{"formula": "Ca₂IrPt₃Al₄", "sg": "C222", "case": "Ga_Al (site 1 of 3), 1 of 12 replaced", "xc": "HSE", "substitution energy [eV]": 0.38}
{"formula": "breyite (calcium metasilicate)", "case": "Sn_Si (site 1 of 3), 1 of 6 replaced", "xc": "HSE", "substitution energy [eV]": 5.49}
{"formula": "Ga4Al3P7", "sg": "R3", "case": "Ge substituting for P (site 3 of 3), 1 in 21", "xc": "MACE-MPA-0 (machine-learned potential)", "substitution energy [eV]": 1.17}
{"formula": "V₂Ir₃Pt₃", "sg": "P-6m2", "case": "Mo_V (site 2 of 2), 1 of 6 replaced", "xc": "r²SCAN", "substitution energy [eV]": 0.88}
{"formula": "KLi2As", "sg": "Pmmn", "case": "Zn substituting for Li, 1 in 32", "xc": "LDA", "remark": "doubtful: it includes the strain energy of another functional's geometry", "substitution energy [eV]": 1.40}
{"formula": "α-nickel molybdate", "sg": "C2/m", "case": "W_Mo (site 1 of 2), 1 of 4 replaced", "xc": "r²SCAN", "substitution energy [eV]": -0.77}
{"formula": "Y2MnPt3Al4", "sg": "C222", "case": "Tl substituting for Al (site 2 of 3), 1 in 12", "xc": "HSE", "remark": "doubtful: it includes the strain energy of another functional's geometry", "substitution energy [eV]": 2.06}
{"formula": "LaRhNiSi₂", "sg": "I-4m2", "case": "Cu_Ni, 1 of 5 replaced", "xc": "PET-OMat-S (machine-learned potential)", "substitution energy [eV]": 0.62}
{"formula": "MoAl₄", "sg": "Cm", "case": "Sn_Al (site 6 of 7), 1 of 24 replaced", "xc": "GAM", "remark": "doubtful: this method may have relaxed the cell to another structure than the given one", "substitution energy [eV]": 0.29}
{"formula": "CsNaTlBi", "sg": "R3m", "case": "Sn substituting for Bi, 1 in 8", "xc": "SevenNet-l3i5 (machine-learned potential)", "substitution energy [eV]": 0.67}
{"formula": "Zr₃Ga₅", "sg": "Cmcm", "case": "Li_Ga (site 1 of 3), 1 of 20 replaced", "xc": "GGA-PBEsol", "substitution energy [eV]": 0.73}
{"formula": "MgZn₅SeTe₅", "sg": "P1", "case": "Hg_Zn (site 1 of 5), 1 of 10 replaced", "xc": "PET-OMat-S (machine-learned potential)", "substitution energy [eV]": 0.76}
{"formula": "Co₂NiCu₃Al₆", "sg": "Cm", "case": "Zn_Cu (site 2 of 3), 1 of 9 replaced", "xc": "MACE-MPA-0 (machine-learned potential)", "substitution energy [eV]": 0.78}
{"formula": "RhSbS₃", "case": "Ni_Rh in a sheet, 1 of 8 replaced", "xc": "r²SCAN", "substitution energy [eV]": 0.37}
{"formula": "MgCd₃Hg₂Te₆", "sg": "P1", "case": "Sb_Te (site 1 of 6), 1 of 12 replaced", "xc": "r²SCAN", "substitution energy [eV]": 1.87}
{"formula": "scandium niobate", "sg": "Pnc2", "case": "Ta_Nb, 1 of 8 replaced", "xc": "SCAN+rVV10", "remark": "doubtful: it includes the strain energy of another functional's geometry", "substitution energy [eV]": -0.42}